## tetragonal AsTeY (P4/nmm), lattice parameters set to ScAsTe values
HSE06 hybrid DFT results
computed band gap: 0.00 eV